Simulation summary

Crystal	Space group	Case	Functional	Remark	Surface energy γ [J m-2]
Ti4CN3(010) slab	P2/c	d_slab = 12.0 Å	r2SCAN+D3(BJ)	doubtful: it includes the strain energy of another functional's geometry	3.48
L12 TiRh3(111) slab	-	d_slab = 13.2 Å	CHGNet 0.3.0 (machine-learned potential)	-	1.32
In4AlP2Sb3(100) slab	C2	d_slab = 19.5 Å	PET-MAD-S 1.6 (machine-learned potential)	-	0.77
D019 WIr3	P63/mmc	(0001) surface, 8.8 Å film	r2SCAN+rVV10	-	3.17
TiPSe(001) slab	Immm	d_slab = 12.0 Å	PBEsol	-	1.53
intermetallic RuCoNi2(11-20) slab	R-3m	d_slab = 5.1 Å	PBEsol	-	2.76
cobalt aluminum silicide Co2AlSi	P4/mmm	(110)-oriented surface, d_slab = 3.8 Å	r²SCAN	doubtful	1.92
strontium ruthenium oxide SrRu2O6	P-31m	(10-11)-oriented surface, d_slab = 10.2 Å	LDA	doubtful: it includes the strain energy of another functional's geometry	1.06